* near-interface Si vacancy in SiO2/Si(111), 4.7 Å into the Si from interface 2, at a site bonded to 4 Si: TASK (remark: one site in one model; one charge is only metastable; the same calculation in HSE06 missed its lab check) trap energy ET − EV for the +1/0 transition, referenced to the Si valence band -0.33 eV, trap energy ET − EV for the -1/-2 transition, referenced to the Si valence band 1.26 eV